First-principles data

r²SCAN+D3(BJ) gives C14H22CuN4 in P-1, no. 2 (remark: doubtful) a CBM effective mass of 5.10 m_0.
HSE06+D3(BJ) gives SOI2 in P21/c (at 1 GPa) a computed direct band gap of 1.898 eV and a hole effective mass mh* harmonically averaged over directions of 0.748 m_0.